Simulation summary

Calculations on Sr replacing Ba in Ba2Cu6P3 (P-62m, hexagonal) (1 out of 6) with HSE06 hybrid DFT yield a mean density of states in a window of roughly ±0.4 eV centred on E_F of 0.129 states/eV per atom.
With r²SCAN+D3(BJ), we obtain for cadmium bromide (R-3m, rhombohedral) an electron effective mass m* of 0.29 m0.